{"compound": "orthorhombic SnNiY", "space_group": "Pnma", "method": "DFT (r2SCAN)", "K_0 [GPa]": 97}
{"compound": "monoclinic ThLiKTe3", "space_group": "P2_1/m", "method": "r2SCAN+rVV10", "convex hull distance ΔE_hull [meV atom⁻¹]": 15, "cohesive energy per atom [eV/atom]": 4.11, "D_calc [g cm⁻³]": 5.14, "SOC-corrected formation energy [eV/atom]": -1.368}
{"compound": "VIr2Zn2", "space_group": "Cmmm", "method": "DFT (r2SCAN)", "vanadium 3d density of states at the Fermi energy per eV per vanadium atom": 1.03, "iridium 5d density of states at the Fermi energy per eV per iridium atom": 0.40, "zinc 3d density of states at the Fermi energy per eV per zinc atom": 0.008}
{"compound": "tetragonal PdSrN", "space_group": "P4_2/mmc", "method": "DFT (r2SCAN)", "magnitude of C_Q(N) [MHz]": 0.499, "frequency of the uppermost N NQR line [MHz]": 0.394}
{"compound": "Rb2CaFeF6", "space_group": "I4/mmm", "method": "r2SCAN+U", "effective density of states in the valence band at 300 K [cm⁻³]": 1.8e+21, "magnitude of the VBM offset between spin channels [eV]": 1.84}
{"compound": "Y2Sc2C", "space_group": "P-3m1", "method": "DFT (r2SCAN)", "yttrium 4d density of states at the Fermi energy per eV per yttrium atom": 0.73, "scandium 3d density of states at the Fermi energy per eV per scandium atom": 0.39, "carbon 2p density of states at the Fermi energy per eV per carbon atom": 0.090}
{"compound": "MnGeO3 ilmenite", "method": "r2SCAN+U shifted to the HSE06 gap", "direct absorption edge (α = 1 μm⁻¹) [eV]": 4.23, "calculated absorption onset energy minus bandgap [eV]": 0.67, "direct absorption edge (α = 10 μm⁻¹) [eV]": 5.58, "linear absorption coefficient (direct transitions, 589 nm) [per μm]": 0.00, "photovoltaic efficiency limit of a 0.5 μm film from direct optical transitions [%]": 0.2}
{"compound": "monoclinic Na3BiSiO7C", "space_group": "P2_1/m", "method": "DFT (r2SCAN)", "electron effective mass [m_e]": 1.20}
{"compound": "monoclinic Cu2Te2Se5", "space_group": "C2/m", "method": "r2SCAN+rVV10", "unscreened plasma frequency [eV]": 1.06, "√⟨v_F²⟩ [×10⁵ m/s]": 2.53, "figure of merit ρ_0λ [×10⁻¹⁶ Ω m²]": 123, "minimum plasma frequency [eV]": 0.75, "maximum Drude plasma frequency [eV]": 1.31, "figure of merit ρλ along the optimal transport axis [×10⁻¹⁶ Ω m²]": 91.0}
{"compound": "Ca3Mg4Si4", "space_group": "Immm", "method": "DFT (r2SCAN)", "product of resistivity and electron mean free path along the least favourable axis [×10⁻¹⁶ Ω m²]": 301}
{"compound": "Tl3CeBi3S8", "space_group": "R-3m", "method": "r2SCAN+rVV10", "first-neighbor distance r(Ce–S) [Å]": 2.74, "first-neighbor distance r(Bi–S) [Å]": 2.82, "first-neighbor distance r(Tl–S) [Å]": 3.17}
{"compound": "monoclinic VSrNaO4", "space_group": "P2_1/c", "method": "hybrid DFT (HSE06)", "calculated VBM–CBM gap [eV]": 5.44}